When the Si–vacancy complex (Si(Ge)–Vac(Ge)) in rutile GeO2 in No. 136 is calculated with PBE0 (remark: Si_Ge–v_Ge(+2) can rearrange into a lower defect; the host may rearrange around Si_Ge–v_Ge(0); Si_Ge–v_Ge can rearrange into a lower defect), the (2+/0) charge transition level above the VBM is 0.50 eV.

When a N dopant on a S site in ZnGa2S4 in No. 111 is calculated with r2SCAN with HSE06 band edges, the (0/−) charge transition level above the VBM is 1.34 eV and the (0/−) charge transition level below the CBM is 1.84 eV.

We ran HSE06 on a Cr dopant on a Zn site in Ba2ZnO3 in No. 15 and found that its (3+/2+) charge transition level above the VBM is 0.49 eV, its (3+/2+) charge transition level below the CBM is 3.92 eV, its (2+/+) charge transition level above the VBM is 2.29 eV, its (2+/+) charge transition level below the CBM is 2.12 eV, its (+/0) charge transition level above the VBM is 2.97 eV and its (+/0) charge transition level below the CBM is 1.44 eV.

When a Sr antisite on the Ti site in tetragonal SrTiO3 is calculated with HSE06 (remark: By its imaginary polar vibration the perfect crystal would distort at 0 K, and these numbers are for the undistorted form), the (2+/2−) charge transition level above the VBM is 1.05 eV and the (2+/2−) charge transition level below the CBM is 2.33 eV.